Computed values

| crystal | symmetry | case | functional | absorption edge at α = 10 μm⁻¹ [eV] | optical reflectivity at a wavelength of 589 nm [%] | RI at 589 nm | optical extinction coefficient at a wavelength of 589 nm | RI at 193 nm | optical extinction coefficient at a wavelength of 193 nm |
|---|---|---|---|---|---|---|---|---|---|
| BaBi2HfO6 | R3 | on the lattice of SrBi2HfO6 | DD-RSH-CAM | 4.728 | 14.80 | 2.250 | 0.000 | 2.735 | 0.963 |